La<sub>13</sub>Ga<sub>12</sub> [Immm, orthorhombic], nonmagnetic calculation | r2SCAN+rVV10 | V/N: 30 Å3/atom
Cs3Ga13As10 [R-3] | r2SCAN+rVV10 | V/N: 24 Å3/atom
CsAl<sub>6</sub>O<sub>2</sub>N<sub>5</sub> [I-42m, tetragonal] | r2SCAN+rVV10 | V/N: 13 Å3/atom
YSi<sub>3</sub> [P-6m2, hexagonal] | r2SCAN+rVV10 | V/N: 20 Å3/atom
Zr<sub>3</sub>Pb<sub>2</sub>C<sub>2</sub> [R-3m, rhombohedral] | DFT (r2SCAN) | V/N: 19 Å3/atom
KBaHfWO<sub>5</sub>N [Imm2, orthorhombic] | DFT (r2SCAN) | V/N: 14 Å3/atom
YAgBi22Al8O48 [P1] | r2SCANh | V/N: 15 Å3/atom
Ta<sub>2</sub>Co<sub>2</sub>AlGe [P-4m2, tetragonal] | DFT (r2SCAN) | V/N: 15 Å3/atom
Bi<sub>2</sub>Cd<sub>3</sub>I<sub>12</sub> [P-31m, trigonal] | DFT (r2SCAN) | V/N: 42 Å3/atom
SrB2Se4 [Cccm] | DFT (r2SCAN) | V/N: 23 Å3/atom
Pt<sub>3</sub>AuPb<sub>4</sub> [P-3m1, trigonal] | DFT (r2SCAN) | V/N: 23 Å3/atom
PdPtHf<sub>15</sub>Ti<sub>7</sub>O<sub>48</sub> [Cmm2, orthorhombic] | r2SCANh | V/N: 12 Å3/atom
Ba2La3Ti3NbO15 [P3c1] | hybrid DFT (HSE06) | V/N: 13 Å3/atom
trigonal B4 Na1 Sb2 Sc3 [P-3m1] | DFT (r2SCAN) | V/N: 15 Å3/atom
CsZr<sub>6</sub>Se<sub>8</sub> [P-3, trigonal] | DFT (r2SCAN) | V/N: 24 Å3/atom
La<sub>4</sub>YON<sub>4</sub> [R-3m, rhombohedral] | r2SCAN+rVV10 | V/N: 17 Å3/atom
ScAlSiTe [P-3m1, trigonal] | r2SCAN+rVV10 | V/N: 24 Å3/atom
Cu<sub>2</sub>S<sub>3</sub> [P3m1, trigonal] | DFT (r2SCAN) | V/N: 17 Å3/atom
copper chromate [P-1, triclinic] | r2SCAN+U+rVV10 | V/N: 11 Å3/atom
Ba2SiSe2S2 [P21/m] | r2SCAN+rVV10 | V/N: 28 Å3/atom
K<sub>2</sub>Ca(SO<sub>4</sub>)<sub>2</sub> [R-3m, rhombohedral] | DFT (r2SCAN) | V/N: 13 Å3/atom
TaRu<sub>2</sub>Zn [Fm-3m, cubic] | DFT (r2SCAN) | V/N: 14 Å3/atom
AlNbTe [P4/nmm, tetragonal] | DFT (r2SCAN) | V/N: 20 Å3/atom
Ba<sub>4</sub>Ti<sub>6</sub>CO<sub>13</sub> [I4/mmm, tetragonal] | DFT (r2SCAN) | V/N: 13 Å3/atom
Gd<sub>3</sub>Y<sub>5</sub>O<sub>12</sub> [P1, triclinic] | DFT (r2SCAN) | V/N: 15 Å3/atom
YScTiO<sub>5</sub> [Pnma, orthorhombic] | hybrid DFT (HSE06) | V/N: 12 Å3/atom
Ti<sub>4</sub>WGe<sub>5</sub>Sb<sub>5</sub> [P4/nmm, tetragonal] | DFT (r2SCAN) | V/N: 19 Å3/atom
KCaSF [Pnma, orthorhombic] | DFT (r2SCAN) | V/N: 24 Å3/atom
Co3Si [P63/mmc] | DFT (r2SCAN) | V/N: 11 Å3/atom
Nb<sub>5</sub>Ga<sub>2</sub>C<sub>4</sub> [P6<sub>3</sub>/mmc, hexagonal] | DFT (r2SCAN) | V/N: 13 Å3/atom
Y<sub>3</sub>BiO<sub>3</sub> [C2/m, monoclinic] | DFT-PBEsol | V/N: 18 Å3/atom
Y<sub>6</sub>Al<sub>4</sub>Zr<sub>6</sub>N<sub>9</sub> [P-3m1, trigonal] | DFT (r2SCAN) | V/N: 15 Å3/atom